With r²SCAN+U, we obtain for V2ReO6 (space group P42/mnm) a density ρ of 6.82 g/cc, a decomposition energy ΔEd (compound minus competing phases) of 8 meV/atom and a D(EF) of 0.41 per eV per atom.
With r2SCAN, we obtain for Gd₂Si₂B (space group #63) a density ρ of 5.97 g/cc, a decomposition energy ΔEd (compound minus competing phases) of 511 meV/atom, an atomization energy per atom of 4.97 eV atom⁻¹ and a D(EF) of 0.28 per eV per atom.
Calculations on BaPtSc₂O₅ (space group #127) with r2SCAN yield a density ρ of 7.44 g/cc, a decomposition energy ΔEd (compound minus competing phases) of 146 meV/atom and an atomization energy per atom of 6.15 eV atom⁻¹.
With r2SCAN, we obtain for PtBe₂ (space group #70) a density ρ of 11.36 g/cc, a decomposition energy ΔEd (compound minus competing phases) of -31 meV/atom, an atomization energy per atom of 5.08 eV atom⁻¹ and a D(EF) of 0.14 per eV per atom.